Calculated properties

Task: estimate the HSE06 on r2SCAN geometries result for Cd-doped GaN (P63mc, 6.25% of Ga sites substituted, 2.7×10²¹ cm⁻³) (periodic charge-neutral doping, pristine r2SCAN lattice constants, SOC not included) (remark: not checked against measurements; its carriers are neither clearly free nor bound).
Answer: shift of the conduction band edge on doping (aligned at the host's cores) 0.002 eV, spectral weight kept by the conduction band edge 99 %, share of the conduction band edge on Cd 3.1 % and spin splitting of the conduction band edge (minority minus majority) 0.038 eV

Task: estimate the TASK on r2SCAN geometries result for β-Ga2O3 (C2/m) with Ce on 2.5% of the Ga sites (9.5×10²⁰ cm⁻³) (periodic array of neutral dopants, site beside 6 O, at the undoped r2SCAN lattice, no spin-orbit coupling) (remark: not checked against measurements; dopant states pin the Fermi level, so the carrier count is an estimate).
Answer: shift of the conduction band edge on doping (aligned at the host's cores) 0.089 eV, spectral weight kept by the conduction band edge 94 %, share of the conduction band edge on Ce 0.4 % and spin splitting of the conduction band edge (minority minus majority) 0.005 eV

Q: What does r2SCAN give for 3C-SiC (F-43m) with In on 0.926% of the Si sites (4.5×10²⁰ cm⁻³) (periodic array of neutral dopants, at the undoped r2SCAN lattice, no spin-orbit coupling) (remark: not checked against measurements; its carriers are neither clearly free nor bound)?
A: The shift of the conduction band edge on doping (aligned at the host's cores) is 0.034 eV, the spectral weight kept by the conduction band edge is 98 %, the share of the conduction band edge on In is 0.8 % and the spin splitting of the conduction band edge (minority minus majority) is 0.000 eV.

Q: What does r2SCAN give for SnO2 (tetragonal, P42/mnm) with 3.12% S occupancy of the O site (1.7×10²¹ cm⁻³) (periodic array of neutral dopants, at the undoped r2SCAN lattice, site symmetry m, no spin-orbit coupling) (remark: not checked against measurements; another form is close in energy, and other methods may prefer it)?
A: The shift of the conduction band edge on doping (aligned at the host's cores) is 0.167 eV, the spectral weight kept by the conduction band edge is 96 % and the share of the conduction band edge on S is 2.6 %.

Task: estimate the TASK on r2SCAN+rVV10 geometries result for 2H-WSe2 (P63/mmc) with 6.25% of the Se atoms replaced by N (2.0×10²¹ cm⁻³) (periodically doped bulk layered solid, neutral dopants, cell held at the pristine r2SCAN+rVV10 size and shape, no spin-orbit interaction) (remark: not checked against measurements; its carriers are neither clearly free nor bound).
Answer: shift of the conduction band edge on doping (aligned at the host's cores) 0.150 eV, spectral weight kept by the conduction band edge 82 % and share of the conduction band edge on N 0.5 %

Task: estimate the r2SCAN result for InGaZnO4 (R3m) with Hf on 25% of the Zn sites (3.1×10²¹ cm⁻³) (crystal with Ga and Zn in separate layers, periodic array of neutral dopants, at the undoped r2SCAN lattice, no spin-orbit coupling) (remark: not checked against measurements).
Answer: shift of the conduction band edge on doping (aligned at the host's cores) -0.164 eV, spectral weight kept by the conduction band edge 98 % and share of the conduction band edge on Hf 2.1 %

Task: estimate the LAK on r2SCAN geometries result for GaN in the P63mc structure containing 9.2×10²⁰ germanium impurities per cubic centimeter on 2.08% of the nitrogen lattice positions (periodic charge-neutral doping, pristine r2SCAN lattice constants, SOC not included) (remark: not checked against measurements).
Answer: shift of the conduction band edge on doping (aligned at the host's cores) 0.086 eV, spectral weight kept by the conduction band edge 94 %, share of the conduction band edge on Ge 0.9 % and spin splitting of the conduction band edge (minority minus majority) 0.013 eV

Q: What does TASK on r2SCAN geometries give for Se-doped ZnO (P63mc, 6.25% of O sites substituted, 2.6×10²¹ cm⁻³) (periodic charge-neutral doping, pristine r2SCAN lattice constants, SOC not included) (remark: not checked against measurements)?
A: The shift of the conduction band edge on doping (aligned at the host's cores) is 0.148 eV, the spectral weight kept by the conduction band edge is 91 % and the share of the conduction band edge on Se is 2.4 %.

Task: estimate the TASK on r2SCAN geometries result for a 3C-SiC crystal (F-43m) with 1.8×10²¹ nitrogen atoms per cubic centimeter incorporated on 3.7% of its silicon sites (ordered doping, neutral 3m-symmetry centers, lattice parameters constrained to undoped r2SCAN values, excluding spin-orbit coupling) (remark: not checked against measurements).
Answer: shift of the conduction band edge on doping (aligned at the host's cores) 0.124 eV, spectral weight kept by the conduction band edge 84 %, share of the conduction band edge on N 7.1 % and spin splitting of the conduction band edge (minority minus majority) -0.160 eV

Q: What does HSE06 on r2SCAN geometries give for the 3C polytype of SiC (F-43m) in which bismuth substitutes for 1.56% of the carbon atoms (7.6×10²⁰ dopants per cm³) (periodic charge-neutral doping, pristine r2SCAN lattice constants, SOC not included) (remark: not checked against measurements)?
A: The shift of the conduction band edge on doping (aligned at the host's cores) is -0.113 eV, the spectral weight kept by the conduction band edge is 97 % and the share of the conduction band edge on Bi is 2.1 %.

Q: What does r2SCAN give for InGaZnO4 (R3m) containing 3.1×10²¹ cm⁻³ of Ta_Zn defects (25% of Zn sites) (crystalline, Ga and Zn in distinct layers, ordered neutral dopants, lattice constants fixed at pristine r2SCAN values, dopant site symmetry m, SOC neglected) (remark: not checked against measurements; another form is close in energy, and other methods may prefer it)?
A: The shift of the conduction band edge on doping (aligned at the host's cores) is -0.182 eV, the spectral weight kept by the conduction band edge is 97 %, the share of the conduction band edge on Ta is 2.2 % and the spin splitting of the conduction band edge (minority minus majority) is 0.073 eV.